Computed values

Formula	System	Theory	Remark	Energy of the hydroxyl pair with respect to the undissociated molecule [eV]
one extra H2O molecule (intact or dissociated into two OH groups) in a-InGaZnO4 (cooling rate 3 K/ps)	at a site beside a void where it rests at charge 0 as two hydroxyls, with O bonded to Zn at 2.17 Å, In at 2.21 Å, Ga at 2.31 Å, and O bonded to Ga at 1.99 Å, In at 2.15 Å	DD-PBE0	a learned potential made the glass; not checked against measurements, and a related check on crystals missed; one site in one model	-0.35